Relaxed structures from a DFT study of an adatom of Cl on free-standing monolayer ZrNCl (β)

They can include metastable forms and reference structures, such as a clean host or a free molecule. Learned potentials proposed many of the starting structures, and made any amorphous part.

A slab (Cl55N54Zr54, charge +2, net moment 1 μB), relaxed in r2SCAN+rVV10:
163
Lattice="16.2167 9.3627 0 -16.2167 9.3627 0 0 0 22" pbc="T T F"
Cl -3.602 2.083 7.447
Cl -5.419 5.208 7.442
Cl -1.798 5.188 7.45
Cl 5.402 5.188 7.45
Cl 9.023 5.208 7.442
Cl -7.217 8.326 7.445
Cl -3.603 8.321 7.436
Cl 0.003 8.306 7.439
Cl 3.601 8.306 7.439
Cl 7.207 8.321 7.436
Cl 10.821 8.326 7.445
Cl -9.011 11.446 7.447
Cl -1.796 11.45 7.441
Cl 1.802 11.441 7.438
Cl 5.4 11.45 7.441
Cl -5.395 11.454 7.439
Cl 8.999 11.454 7.439
Cl 0.014 2.059 7.481
Cl -9.041 5.223 7.461
Cl 1.802 5.156 7.469
Cl -14.415 8.327 7.503
Cl -10.834 8.327 7.476
Cl -12.627 11.422 7.481
Cl -3.572 14.586 7.461
Cl 0.01 14.587 7.469
Cl 3.594 14.587 7.469
Cl -1.779 17.69 7.477
Zr -1.821 1.052 9.245
Zr -7.221 4.171 9.231
Zr -3.615 4.169 9.23
Zr 7.218 4.169 9.23
Zr -5.412 7.288 9.225
Zr -1.803 7.273 9.225
Zr 1.802 7.267 9.232
Zr 5.407 7.273 9.225
Zr 9.016 7.288 9.225
Zr -10.792 10.415 9.245
Zr -7.192 10.413 9.224
Zr -3.595 10.406 9.223
Zr -0.001 10.388 9.223
Zr 3.605 10.388 9.223
Zr 7.199 10.406 9.223
Zr 10.796 10.413 9.224
Zr -5.392 13.534 9.231
Zr -1.79 13.53 9.244
Zr 1.802 13.498 9.227
Zr 5.394 13.53 9.244
Zr 0.001 4.145 9.257
Zr 3.603 4.145 9.256
Zr -12.622 7.294 9.285
Zr -9.021 7.292 9.25
Zr 12.625 7.292 9.25
Zr -14.415 10.385 9.296
Zr 0.009 16.656 9.285
N -0.017 0.013 9.749
N -5.418 3.131 9.692
N -1.81 3.128 9.708
N 5.414 3.128 9.708
N -3.611 6.246 9.69
N -0.001 6.228 9.699
N 3.605 6.228 9.699
N 7.215 6.246 9.69
N -10.844 6.261 9.739
N -7.221 6.253 9.7
N 10.825 6.253 9.7
N 1.802 9.349 9.689
N -12.596 9.376 9.749
N -8.992 9.37 9.702
N -5.397 9.367 9.687
N -1.801 9.354 9.687
N 5.405 9.354 9.687
N 9.001 9.367 9.687
N 12.596 9.37 9.702
N -7.195 12.494 9.692
N -3.591 12.49 9.696
N -0.004 12.47 9.694
N 3.608 12.47 9.694
N 7.195 12.49 9.696
N -1.769 15.624 9.739
N 1.802 15.585 9.733
N 1.802 3.072 9.756
N -7.221 4.171 11.405
N -3.621 4.172 11.404
N 0.002 4.155 11.422
N 3.601 4.155 11.422
N 7.225 4.172 11.404
N -9.022 7.291 11.424
N -5.411 7.289 11.4
N -1.805 7.277 11.399
N 1.802 7.27 11.405
N 5.408 7.277 11.399
N 9.015 7.289 11.4
N 12.626 7.291 11.424
N -10.769 10.42 11.424
N -7.184 10.417 11.399
N -3.594 10.405 11.397
N 0 10.385 11.398
N 3.604 10.385 11.398
N 7.198 10.405 11.397
N 10.788 10.417 11.399
N 14.373 10.42 11.425
N -5.392 13.534 11.405
N -1.792 13.528 11.415
N 1.802 13.476 11.4
N 5.396 13.528 11.415
N -12.66 7.31 11.512
N -14.415 10.329 11.544
N 0.047 16.673 11.512
Zr 1.802 15.522 11.849
Zr -5.423 3.133 11.866
Zr -1.825 3.144 11.879
Zr 1.802 3.119 11.913
Zr 5.429 3.144 11.879
Zr -7.211 6.249 11.87
Zr -3.612 6.25 11.865
Zr -0.003 6.24 11.87
Zr 3.607 6.24 11.87
Zr 7.216 6.25 11.865
Zr 10.815 6.249 11.87
Zr 1.802 9.347 11.864
Zr -12.546 9.398 11.884
Zr -8.967 9.38 11.868
Zr -5.392 9.368 11.862
Zr -1.802 9.353 11.862
Zr 5.406 9.353 11.862
Zr 8.995 9.368 11.862
Zr 12.57 9.38 11.868
Zr 16.15 9.398 11.884
Zr -7.19 12.496 11.866
Zr -3.597 12.483 11.867
Zr -0.006 12.452 11.868
Zr 3.61 12.452 11.868
Zr 7.201 12.483 11.867
Zr -1.798 15.598 11.896
Zr 5.402 15.598 11.896
Cl -0.053 2.136 13.682
Cl 3.657 2.137 13.682
Cl -5.418 5.212 13.657
Cl -1.818 5.214 13.66
Cl 1.802 5.202 13.67
Cl 5.422 5.214 13.66
Cl 9.022 5.212 13.657
Cl -10.714 8.319 13.725
Cl -7.19 8.334 13.659
Cl -3.603 8.325 13.654
Cl -0.002 8.314 13.656
Cl 3.606 8.314 13.656
Cl 7.207 8.325 13.654
Cl 10.794 8.334 13.659
Cl 14.319 8.32 13.725
Cl -5.39 11.449 13.655
Cl -1.798 11.431 13.657
Cl 1.802 11.419 13.657
Cl 5.402 11.432 13.657
Cl 8.994 11.449 13.655
Cl -8.977 11.458 13.663
Cl 12.581 11.458 13.663
Cl 0.016 14.526 13.673
Cl 3.588 14.526 13.673
Cl -3.596 14.563 13.666
Cl 7.2 14.563 13.666
Cl -13.392 8.413 14.564
Cl 0.78 17.775 14.564

A slab (Cl55N54Zr54, charge +1), relaxed in r2SCAN+rVV10:
163
Lattice="16.2167 9.3627 0 -16.2167 9.3627 0 0 0 22" pbc="T T F"
Cl -3.603 2.083 7.444
Cl -5.422 5.209 7.44
Cl -1.799 5.187 7.447
Cl 5.403 5.187 7.447
Cl -7.218 8.327 7.443
Cl -3.604 8.321 7.435
Cl 0.003 8.304 7.437
Cl 3.601 8.304 7.437
Cl 7.207 8.321 7.435
Cl 10.822 8.327 7.443
Cl -9.01 11.446 7.444
Cl -1.795 11.45 7.439
Cl 1.802 11.44 7.435
Cl 5.399 11.45 7.439
Cl -5.394 11.456 7.437
Cl 8.997 11.456 7.437
Cl -7.191 14.572 7.44
Cl 0.013 2.058 7.475
Cl -9.044 5.225 7.458
Cl 1.802 5.153 7.466
Cl -14.415 8.327 7.496
Cl -10.835 8.328 7.471
Cl -12.626 11.421 7.475
Cl -3.569 14.588 7.458
Cl 0.01 14.587 7.463
Cl 3.593 14.587 7.463
Cl -1.778 17.691 7.471
Zr -1.822 1.053 9.248
Zr -7.222 4.171 9.237
Zr -3.616 4.17 9.235
Zr 7.22 4.17 9.235
Zr -5.412 7.289 9.232
Zr -1.804 7.273 9.231
Zr 1.802 7.266 9.238
Zr 5.407 7.273 9.231
Zr 9.016 7.289 9.232
Zr -10.791 10.416 9.248
Zr -7.191 10.413 9.229
Zr -3.595 10.405 9.229
Zr -0.001 10.387 9.228
Zr 3.605 10.387 9.228
Zr 7.198 10.405 9.229
Zr 10.794 10.413 9.229
Zr -5.392 13.534 9.237
Zr -1.791 13.529 9.248
Zr 1.802 13.496 9.23
Zr 5.394 13.529 9.248
Zr 0 4.146 9.26
Zr 3.603 4.146 9.26
Zr -12.621 7.293 9.285
Zr -9.021 7.292 9.255
Zr 12.625 7.292 9.255
Zr -14.415 10.386 9.295
Zr 0.008 16.656 9.285
N -0.017 0.013 9.745
N -5.419 3.131 9.692
N -1.81 3.126 9.707
N 5.414 3.127 9.707
N -3.612 6.245 9.69
N -0.001 6.226 9.699
N 3.605 6.226 9.699
N 7.216 6.246 9.69
N -10.847 6.262 9.737
N -7.224 6.254 9.7
N 10.827 6.254 9.7
N 1.802 9.349 9.689
N -12.596 9.375 9.745
N -8.994 9.37 9.701
N -5.397 9.368 9.687
N -1.801 9.354 9.686
N 5.404 9.354 9.686
N 9.001 9.368 9.687
N 12.597 9.37 9.701
N -7.194 12.494 9.692
N -3.59 12.491 9.696
N -0.003 12.471 9.693
N 3.607 12.471 9.693
N 7.193 12.491 9.696
N -1.766 15.625 9.737
N 1.802 15.586 9.729
N 1.802 3.069 9.753
N -7.222 4.171 11.405
N -3.619 4.171 11.405
N 0.003 4.153 11.422
N 3.6 4.153 11.422
N 7.223 4.171 11.405
N -9.025 7.291 11.425
N -5.412 7.288 11.4
N -1.804 7.276 11.4
N 1.802 7.27 11.405
N 5.408 7.276 11.4
N 9.016 7.288 11.4
N 12.629 7.291 11.425
N -10.771 10.418 11.424
N -7.186 10.416 11.4
N -3.595 10.406 11.398
N 0 10.386 11.399
N 3.603 10.386 11.399
N 7.198 10.406 11.398
N 10.79 10.416 11.4
N 14.375 10.418 11.424
N -5.392 13.534 11.405
N -1.792 13.53 11.416
N 1.802 13.478 11.4
N 5.395 13.53 11.415
N -12.661 7.311 11.511
N -14.415 10.33 11.542
N 0.047 16.673 11.511
Zr 1.802 15.523 11.843
Zr -5.423 3.133 11.861
Zr -1.825 3.144 11.874
Zr 1.802 3.12 11.909
Zr 5.428 3.144 11.874
Zr -7.211 6.249 11.865
Zr -3.612 6.25 11.859
Zr -0.003 6.24 11.865
Zr 3.607 6.24 11.865
Zr 7.216 6.25 11.859
Zr 10.815 6.249 11.865
Zr 1.802 9.347 11.858
Zr -12.548 9.397 11.876
Zr -8.967 9.38 11.863
Zr -5.392 9.368 11.857
Zr -1.802 9.353 11.857
Zr 5.406 9.353 11.857
Zr 8.995 9.368 11.857
Zr 12.571 9.38 11.863
Zr 16.152 9.397 11.876
Zr -7.19 12.496 11.861
Zr -3.598 12.482 11.862
Zr -0.006 12.451 11.863
Zr 3.61 12.451 11.863
Zr 7.201 12.482 11.862
Zr -1.798 15.597 11.893
Zr 5.402 15.597 11.893
Cl -0.051 2.133 13.684
Cl 3.654 2.134 13.684
Cl -5.418 5.211 13.659
Cl -1.816 5.212 13.663
Cl 1.802 5.201 13.673
Cl 5.42 5.212 13.663
Cl 9.021 5.211 13.659
Cl -10.72 8.319 13.732
Cl -7.194 8.333 13.661
Cl -3.603 8.325 13.656
Cl -0.001 8.315 13.658
Cl 3.605 8.315 13.658
Cl 7.207 8.325 13.656
Cl 10.797 8.333 13.662
Cl 14.324 8.319 13.732
Cl -5.392 11.449 13.658
Cl -1.798 11.434 13.659
Cl 1.802 11.423 13.659
Cl 5.401 11.434 13.659
Cl 8.996 11.449 13.658
Cl -8.981 11.456 13.666
Cl 12.584 11.456 13.666
Cl 0.017 14.53 13.676
Cl 3.586 14.53 13.676
Cl -3.595 14.563 13.67
Cl 7.198 14.564 13.669
Cl -13.39 8.41 14.565
Cl 0.777 17.773 14.565

A slab (Cl55N54Zr54, charge +1), relaxed in r2SCAN+rVV10:
163
Lattice="16.2167 9.3627 0 -16.2167 9.3627 0 0 0 22" pbc="T T F"
Cl -3.612 2.086 6.79
Cl 0.006 2.071 6.798
Cl -9.055 5.228 6.824
Cl -5.427 5.207 6.798
Cl -1.805 5.194 6.794
Cl 1.803 5.173 6.803
Cl 5.409 5.201 6.79
Cl -14.409 8.319 6.812
Cl -10.827 8.317 6.807
Cl -7.218 8.32 6.8
Cl -3.607 8.317 6.792
Cl 0.002 8.306 6.79
Cl 3.605 8.311 6.791
Cl 7.21 8.328 6.792
Cl 10.817 8.329 6.794
Cl -12.614 11.433 6.799
Cl -8.999 11.444 6.787
Cl -5.395 11.448 6.791
Cl -1.799 11.441 6.79
Cl 1.806 11.434 6.786
Cl 5.403 11.453 6.8
Cl 8.994 11.46 6.798
Cl -7.192 14.571 6.791
Cl -3.578 14.578 6.803
Cl 0.009 14.571 6.798
Cl 3.601 14.58 6.807
Cl -1.79 17.684 6.798
Zr -1.822 1.053 8.577
Zr -7.222 4.17 8.599
Zr -3.617 4.168 8.587
Zr -0.001 4.152 8.596
Zr 3.608 4.156 8.594
Zr 7.224 4.174 8.581
Zr -12.635 7.295 8.61
Zr -9.028 7.29 8.613
Zr -5.415 7.285 8.59
Zr -1.806 7.272 8.586
Zr 1.803 7.269 8.589
Zr 5.411 7.278 8.585
Zr 9.017 7.291 8.586
Zr 12.621 7.288 8.596
Zr -14.413 10.399 8.601
Zr -10.779 10.422 8.574
Zr -7.191 10.407 8.585
Zr -3.597 10.401 8.585
Zr -0.003 10.383 8.581
Zr 3.608 10.387 8.585
Zr 7.201 10.41 8.59
Zr 10.799 10.411 8.588
Zr -5.393 13.53 8.589
Zr -1.794 13.524 8.594
Zr 1.802 13.485 8.573
Zr 5.39 13.536 8.613
Zr 0.005 16.646 8.601
N -1.81 3.127 9.046
N 5.418 3.136 9.04
N -3.614 6.243 9.046
N -0.001 6.227 9.049
N 3.607 6.231 9.048
N 7.218 6.249 9.043
N 10.825 6.251 9.05
N 1.804 9.35 9.044
N -8.995 9.363 9.049
N -5.399 9.364 9.045
N -1.803 9.351 9.042
N 5.408 9.357 9.045
N 9.004 9.371 9.046
N 12.604 9.366 9.046
N -7.195 12.489 9.044
N -3.592 12.487 9.048
N -0.007 12.465 9.04
N 3.611 12.471 9.048
N -0.013 0.008 9.05
N -5.419 3.129 9.05
N 1.804 3.088 9.069
N -10.876 6.279 9.104
N -7.227 6.252 9.059
N -12.586 9.377 9.057
N 7.189 12.496 9.059
N -1.771 15.621 9.069
N 1.804 15.573 9.056
N -1.824 1.054 10.748
N -10.766 10.435 10.745
N 1.797 13.467 10.744
N 0.005 4.145 10.766
N 3.603 4.149 10.763
N -7.219 4.168 10.767
N -3.612 4.164 10.758
N 7.224 4.172 10.752
N -9.033 7.283 10.778
N -5.413 7.284 10.759
N -1.803 7.271 10.756
N 1.802 7.268 10.757
N 5.409 7.276 10.755
N 9.019 7.289 10.756
N -14.41 10.353 10.808
N -7.194 10.41 10.756
N -3.597 10.404 10.755
N -0.001 10.384 10.752
N 3.605 10.388 10.756
N 7.203 10.409 10.759
N 10.805 10.409 10.758
N -5.393 13.531 10.758
N -1.792 13.531 10.763
N 5.393 13.544 10.778
N -3.586 16.649 10.767
N 0.048 16.667 10.81
N -12.707 7.336 10.876
Zr -0.047 0.029 11.179
Zr -5.416 3.127 11.218
Zr -1.817 3.133 11.214
Zr 1.804 3.117 11.231
Zr 5.43 3.147 11.211
Zr -7.214 6.247 11.223
Zr -3.611 6.244 11.215
Zr -0.002 6.234 11.215
Zr 3.608 6.237 11.214
Zr 10.818 6.247 11.216
Zr 7.218 6.25 11.212
Zr -1.804 9.35 11.212
Zr 1.802 9.347 11.212
Zr -12.549 9.426 11.179
Zr -8.982 9.374 11.22
Zr -5.396 9.365 11.214
Zr 5.409 9.354 11.214
Zr 9.004 9.368 11.215
Zr 12.596 9.37 11.214
Zr -0.01 12.449 11.211
Zr -7.193 12.492 11.212
Zr -3.597 12.483 11.214
Zr 3.608 12.454 11.219
Zr 7.2 12.487 11.223
Zr 1.78 15.515 11.177
Zr -1.796 15.605 11.232
Zr -10.829 6.252 11.264
Cl 0.004 2.05 13.021
Cl -3.605 2.081 13.014
Cl -9.024 5.21 13.03
Cl -5.411 5.205 13.016
Cl -1.803 5.194 13.014
Cl 1.804 5.187 13.017
Cl 5.414 5.201 13.012
Cl 9.02 5.208 13.011
Cl -7.205 8.33 13.016
Cl -3.603 8.321 13.012
Cl 0 8.31 13.011
Cl 3.605 8.311 13.011
Cl 7.21 8.323 13.012
Cl 10.818 8.328 13.014
Cl -10.799 8.357 13.027
Cl -12.597 11.436 13.022
Cl -5.395 11.448 13.011
Cl -1.797 11.437 13.012
Cl 1.798 11.425 13.013
Cl 5.4 11.437 13.016
Cl 9.004 11.447 13.016
Cl -8.995 11.456 13.013
Cl 3.578 14.537 13.027
Cl -3.589 14.57 13.017
Cl 0.016 14.555 13.022
Cl -1.77 17.698 13.023
Cl -14.277 8.258 13.327
Cl -14.907 8.693 15.214

A slab (Cl55N54Zr54, charge +1), relaxed in r2SCAN+rVV10:
163
Lattice="16.2167 9.3627 0 -16.2167 9.3627 0 0 0 22" pbc="T T F"
Cl -0.002 2.066 6.835
Cl -5.409 5.194 6.827
Cl -1.801 5.173 6.836
Cl 1.804 5.199 6.824
Cl 5.419 5.207 6.824
Cl -10.824 8.318 6.835
Cl -7.212 8.317 6.825
Cl -3.603 8.306 6.824
Cl 0 8.311 6.825
Cl 3.605 8.327 6.825
Cl 7.211 8.327 6.827
Cl 10.823 8.32 6.832
Cl -12.605 11.441 6.822
Cl -9 11.447 6.825
Cl -5.403 11.441 6.824
Cl -1.797 11.435 6.822
Cl 9 11.447 6.822
Cl 12.62 11.432 6.832
Cl 1.797 11.454 6.835
Cl 5.388 11.459 6.831
Cl -7.183 14.576 6.836
Cl -3.593 14.571 6.835
Cl -0.004 14.583 6.845
Cl 7.184 14.569 6.831
Cl -1.795 17.68 6.85
Cl 1.783 17.677 6.845
Cl 3.554 14.592 6.861
Zr 1.833 1.057 8.612
Zr -3.606 4.151 8.629
Zr 0.003 4.154 8.628
Zr 3.619 4.172 8.615
Zr 7.218 4.166 8.622
Zr -9.02 7.284 8.624
Zr -5.41 7.271 8.619
Zr -1.802 7.268 8.623
Zr 1.806 7.277 8.619
Zr 5.412 7.29 8.619
Zr 9.016 7.287 8.629
Zr -10.796 10.406 8.62
Zr -7.202 10.4 8.619
Zr -3.607 10.382 8.616
Zr 0.004 10.387 8.62
Zr 3.596 10.409 8.624
Zr 7.194 10.41 8.62
Zr 10.789 10.414 8.609
Zr 14.416 10.399 8.638
Zr -5.399 13.522 8.628
Zr -1.802 13.486 8.612
Zr 5.39 13.532 8.634
Zr 8.995 13.53 8.62
Zr -3.6 16.644 8.638
Zr -0.025 16.658 8.649
Zr 1.785 13.536 8.651
Zr 3.583 16.651 8.651
N -5.414 3.126 9.078
N -1.801 3.088 9.102
N 1.813 3.134 9.075
N -7.218 6.241 9.079
N -3.606 6.226 9.082
N 0.003 6.23 9.082
N 3.613 6.248 9.076
N 7.219 6.249 9.082
N -5.408 9.35 9.076
N -1.801 9.349 9.078
N -16.191 9.374 9.097
N -12.6 9.361 9.085
N -9.004 9.362 9.079
N 1.803 9.356 9.08
N 5.399 9.37 9.079
N 8.999 9.365 9.078
N 12.599 9.369 9.084
N -10.8 12.487 9.078
N -7.197 12.485 9.082
N -3.611 12.465 9.075
N 0.007 12.471 9.086
N 3.584 12.495 9.094
N 7.193 12.49 9.083
N -5.378 15.618 9.102
N -1.8 15.575 9.097
N 1.732 15.643 9.146
N 5.385 15.614 9.094
N 1.846 1.071 10.782
N -3.601 4.144 10.799
N -0.002 4.149 10.797
N 3.619 4.171 10.786
N 7.219 4.167 10.791
N -9.017 7.282 10.793
N -5.408 7.27 10.789
N -1.803 7.267 10.791
N 1.804 7.275 10.788
N 5.414 7.288 10.789
N 9.024 7.286 10.799
N -10.798 10.409 10.791
N -7.201 10.403 10.788
N -3.606 10.382 10.786
N 0 10.386 10.791
N 3.599 10.407 10.793
N 7.201 10.408 10.79
N 10.788 10.415 10.78
N 14.417 10.354 10.843
N -5.397 13.53 10.797
N -1.808 13.468 10.782
N 1.79 13.542 10.814
N 5.394 13.529 10.801
N 9 13.525 10.79
N 3.581 16.644 10.814
N -3.562 16.665 10.843
N -0.097 16.699 10.931
Zr 0.061 0.067 11.22
Zr -5.421 3.132 11.246
Zr 1.826 3.146 11.247
Zr 5.419 3.128 11.246
Zr -7.215 6.242 11.248
Zr -3.606 6.234 11.249
Zr 0.003 6.236 11.248
Zr 3.613 6.249 11.246
Zr 7.212 6.246 11.249
Zr -5.408 9.348 11.246
Zr -1.802 9.345 11.246
Zr -9 9.364 11.249
Zr 1.804 9.352 11.249
Zr 5.4 9.367 11.248
Zr 8.991 9.369 11.246
Zr 12.564 9.39 11.21
Zr -3.615 12.448 11.247
Zr -7.203 12.482 11.248
Zr -1.83 15.516 11.22
Zr -1.802 3.117 11.265
Zr -10.817 6.245 11.258
Zr 10.813 6.241 11.265
Zr -12.586 9.373 11.256
Zr 0.004 12.453 11.256
Zr 3.597 12.485 11.258
Zr 7.197 12.488 11.25
Zr 1.786 15.613 11.305
Cl 3.619 2.094 13.048
Cl -9.014 5.203 13.049
Cl -5.408 5.192 13.047
Cl 1.809 5.201 13.046
Cl 5.416 5.207 13.044
Cl -7.206 8.319 13.045
Cl -3.605 8.309 13.044
Cl 0 8.31 13.045
Cl 3.606 8.321 13.045
Cl 7.213 8.327 13.047
Cl -8.999 11.448 13.045
Cl -5.403 11.435 13.046
Cl -1.807 11.421 13.048
Cl 5.401 11.445 13.049
Cl 9.008 11.443 13.046
Cl 0.013 2.073 13.059
Cl -1.802 5.186 13.051
Cl 9.021 5.207 13.051
Cl -10.805 8.329 13.051
Cl 10.84 8.335 13.053
Cl -14.384 8.359 13.065
Cl 1.798 11.433 13.051
Cl 12.616 11.41 13.054
Cl -0.018 14.517 13.065
Cl -3.592 14.554 13.059
Cl 3.592 14.57 13.066
Cl -1.556 17.541 13.369
Cl 13.842 8.648 15.178

A slab (Cl55N54Zr54, net moment 1 μB), relaxed in r2SCAN+rVV10:
163
Lattice="16.2167 9.3627 0 -16.2167 9.3627 0 0 0 22" pbc="T T F"
Cl -3.603 2.08 6.593
Cl -0.001 2.08 6.592
Cl 3.604 2.081 6.59
Cl -9.011 5.202 6.592
Cl -5.406 5.202 6.592
Cl -1.803 5.197 6.595
Cl 1.801 5.202 6.592
Cl 5.406 5.203 6.591
Cl 9.011 5.203 6.592
Cl -14.416 8.322 6.592
Cl -10.811 8.322 6.592
Cl -7.207 8.322 6.591
Cl -3.603 8.321 6.592
Cl -0.001 8.321 6.592
Cl 3.603 8.324 6.592
Cl 7.207 8.323 6.591
Cl 10.812 8.323 6.591
Cl 14.415 8.323 6.595
Cl -9.009 11.444 6.591
Cl -5.405 11.443 6.591
Cl -1.802 11.442 6.591
Cl 1.802 11.444 6.592
Cl 5.404 11.446 6.592
Cl 9.008 11.445 6.591
Cl -3.604 14.565 6.591
Cl 0 14.566 6.592
Cl 3.599 14.567 6.595
Zr 1.807 1.044 8.391
Zr -7.209 4.163 8.396
Zr -3.604 4.16 8.398
Zr -0.001 4.16 8.397
Zr 3.605 4.164 8.394
Zr 7.208 4.162 8.394
Zr -12.615 7.283 8.397
Zr -9.01 7.283 8.395
Zr -5.406 7.281 8.395
Zr -1.802 7.281 8.396
Zr 1.801 7.282 8.395
Zr 5.406 7.284 8.395
Zr 9.009 7.283 8.396
Zr 12.613 7.283 8.397
Zr -10.809 10.404 8.394
Zr -7.207 10.403 8.394
Zr -3.604 10.402 8.395
Zr 0 10.402 8.395
Zr 3.603 10.404 8.396
Zr 7.206 10.404 8.395
Zr 10.808 10.405 8.393
Zr 14.414 10.401 8.398
Zr -5.406 13.525 8.395
Zr -1.802 13.521 8.393
Zr 1.8 13.526 8.398
Zr 5.404 13.525 8.397
Zr -0.003 16.646 8.398
N 0.005 0.004 8.849
N -5.406 3.123 8.85
N 1.803 3.123 8.848
N 5.406 3.122 8.848
N -7.208 6.243 8.85
N 3.604 6.243 8.849
N 7.207 6.242 8.849
N -12.611 9.363 8.848
N -9.008 9.363 8.849
N -5.406 9.362 8.849
N 1.802 9.362 8.85
N 5.404 9.364 8.85
N 9.008 9.363 8.849
N -7.207 12.484 8.849
N -3.605 12.483 8.849
N 0.001 12.483 8.85
N -1.803 15.601 8.85
N -1.802 3.114 8.855
N -10.813 6.243 8.851
N -3.604 6.24 8.851
N -0.001 6.24 8.851
N 10.814 6.244 8.851
N -1.802 9.362 8.85
N 12.609 9.365 8.85
N 3.602 12.485 8.851
N 7.206 12.485 8.85
N 1.795 15.608 8.855
N 1.809 1.045 10.559
N -7.208 4.163 10.563
N -3.602 4.16 10.565
N -0.002 4.16 10.564
N 3.605 4.163 10.562
N 7.207 4.162 10.562
N -12.615 7.282 10.564
N -9.01 7.283 10.563
N -5.406 7.282 10.563
N -1.802 7.282 10.564
N 1.801 7.282 10.563
N 5.405 7.283 10.562
N 9.009 7.282 10.562
N 12.618 7.285 10.566
N -10.81 10.404 10.562
N -7.207 10.404 10.562
N -3.604 10.403 10.563
N 0 10.402 10.563
N 3.603 10.404 10.563
N 7.206 10.404 10.563
N 10.806 10.407 10.56
N 14.416 10.392 10.571
N -5.406 13.525 10.562
N -1.802 13.519 10.56
N 1.8 13.527 10.565
N 5.404 13.525 10.564
N -0.009 16.652 10.571
Zr 0.014 0.009 11.01
Zr -5.407 3.123 11.019
Zr -1.802 3.118 11.023
Zr 1.804 3.125 11.018
Zr 5.406 3.122 11.017
Zr -10.812 6.243 11.019
Zr -7.208 6.243 11.018
Zr -3.604 6.242 11.019
Zr -0.001 6.242 11.019
Zr 3.604 6.243 11.018
Zr 7.208 6.242 11.017
Zr 10.812 6.243 11.021
Zr -12.609 9.364 11.017
Zr -9.008 9.364 11.017
Zr -5.406 9.363 11.018
Zr -1.802 9.363 11.018
Zr 1.802 9.362 11.018
Zr 5.405 9.364 11.018
Zr 9.008 9.362 11.019
Zr 12.601 9.366 11.015
Zr -7.208 12.485 11.017
Zr -3.606 12.483 11.018
Zr 0.001 12.482 11.019
Zr 3.603 12.485 11.019
Zr 7.207 12.484 11.019
Zr -1.805 15.593 11.015
Zr 1.799 15.606 11.023
Cl 0.004 2.079 12.819
Cl 3.605 2.082 12.82
Cl -9.01 5.203 12.821
Cl -5.406 5.202 12.821
Cl -1.802 5.2 12.822
Cl 1.802 5.202 12.821
Cl 5.405 5.202 12.82
Cl 9.009 5.203 12.819
Cl -14.415 8.327 12.819
Cl -10.811 8.324 12.82
Cl -7.208 8.323 12.82
Cl -3.604 8.322 12.821
Cl 0 8.322 12.821
Cl 3.603 8.323 12.821
Cl 7.207 8.323 12.82
Cl 10.811 8.325 12.814
Cl 14.414 8.322 12.836
Cl -9.009 11.444 12.82
Cl -5.406 11.444 12.82
Cl -1.802 11.443 12.82
Cl 1.801 11.444 12.821
Cl 5.405 11.444 12.821
Cl 9.008 11.444 12.82
Cl 12.611 11.439 12.82
Cl -3.603 14.561 12.813
Cl -0.006 14.566 12.82
Cl 3.602 14.566 12.822
Cl -2.631 17.193 15.41
